Computed values

PBEsol gives LiAlO2 (space group C2/m) (on the lattice of LiCrO2) a directionally averaged hole effective mass (harmonic mean) of 1.592 m_0.

PBEsol predicts that hexagonal La2O3 (ε_biax = -0.8% in the (0001) plane) (remark: doubtful) has a directionally averaged hole effective mass (harmonic mean) of 1.633 m_0.

LDA predicts that monoclinic CdMgO4Zn2 (space group Pm, No. 6) (+1.6% (001) biaxial strain, out-of-plane dimension fixed) has a directionally averaged hole effective mass (harmonic mean) of 0.403 m_0.

LAK predicts that monoclinic Li2NbO6Ta (space group C2, No. 5) (ε_biax = +1% in the (100) plane) has a directionally averaged hole effective mass (harmonic mean) of 1.492 m_0.

PBEsol gives c-HfO2 a directionally averaged hole effective mass (harmonic mean) of 0.713 m_0.

LDA gives orthorhombic GaIn3P4 (space group Amm2, No. 38) (ε_biax = +0.75% in the (001) plane) a directionally averaged hole effective mass (harmonic mean) of 0.129 m_0, a strain energy of 0.843 meV/atom and an average of the two in-plane principal stresses (tension taken as positive) of 0.759 GPa.

r2SCAN+D3(BJ)-ATM+SOC predicts that trigonal Al4SSeTe2 (space group P3m1, No. 156) has a directionally averaged hole effective mass (harmonic mean) of 0.314 m_0.

LDA gives rhombohedral Ge3N8Si3 (space group R3, No. 146) (remark: doubtful) a directionally averaged hole effective mass (harmonic mean) of 1.504 m_0.